r2SCAN+rVV10 gives a parallel bilayer of BN in Ab Ab stacking (P = 1 GPa along the layer normal, ABC notation starting at the bottom, uppercase for anion sites) (remark: not checked against measurements) an energy (enthalpy) relative to Ab Bc stacking of 37.57 meV per unit cell and a vdW gap d_vdW (atomic plane to atomic plane) of 3.474 Å.
r2SCAN + SOC gives NiZnSb (F-43m) (remark: not checked against measurements) a total Fermi surface area, summed over both spins of 30.5 Å⁻², a mean Fermi velocity v_F of 9.02 ×10⁵ m/s and a DOS at E_F of 0.363 states/(eV atom).